First-principles data

CsLuCl2Br2 (space group R3m); rev-vdW-DF2; direction-averaged hole mass mh (harmonic mean) 2.135 mₑ
Hf3Zr6Ti3Fe2Se4 (space group P31m); PBEsol+DMFT; maximum long-time d-shell magnetic moment in the paramagnetic phase 0.284 μB; largest instantaneous d-shell magnetic moment 1.782 μB; m*/m_band 1.168
GaAl4N2As3 (space group I-4m2); DFT (PBEsol); E_f -0.4 eV per atom
Al2HfF8 (space group C2/m, no. 12), -1% (010) biaxial strain; SevenNet-0 (machine-learned potential); volume per atom 14 Å³ per atom
CdHgZn3Se5 (space group Imm2), +1% biaxial strain in the (001) plane; PBEsol+D3; direction-averaged hole mass mh (harmonic mean) 0.149 mₑ
BiLi2LaS4 (space group P2/m, no. 10); r2SCAN meta-GGA; direction-averaged hole mass mh (harmonic mean) 0.419 mₑ
Ga2Ni3IrMn2 (space group P-4m2, no. 115); SevenNet-l3i5 (machine-learned potential); Voigt–Reuss–Hill shear modulus 50.50 GPa; VRH-averaged elastic modulus E 135.5 GPa; elastic constant C11 175.4 GPa; elastic constant C12 99.28 GPa; elastic constant C13 138.9 GPa; elastic constant C33 217.8 GPa
Pb2Zn2GeO8 (space group C2/m, no. 12); r2SCAN meta-GGA; average of the 6 shortest interatomic distances from the Pb site 2.183 angstrom